{"formula": "hexagonal La2O3", "sg": "P-3m1", "case": "Cu on La's site, charge +2, spin 1, about C1 symmetry, nucleus: La with 7 O at 2.29 to 2.70 Å, 2.69 Å from the atom with the most spin", "xc": "PBEsol on HSE06 geometries", "remark": "a lower, rearranged state exists; the isotropic part lacks core polarization", "isotropic ¹³⁹La hyperfine coupling a [MHz]": -13.8, "axial ¹³⁹La hyperfine coupling b (A∥ = a + 2b) [MHz]": 12.6}